Formula & Symmetry & Functional & Remark & Excess enthalpy over a mechanical mixture of R$\bar{3}$m PtTe and R$\bar{3}$m PtSe [meV/atom] \\
\hline
Pt$_8$Te$_7$Se & R3m, no. 160 & vdW-DF-cx & doubtful: it includes the strain energy of another functional's geometry & 2.543 \\